Computed values

r2SCAN meta-GGA predicts that Na₂Cu(NO₃)₄ (P2₁/c) (remark: without LO-TO splitting) has a highest optical phonon frequency at Γ of 1540 1/cm.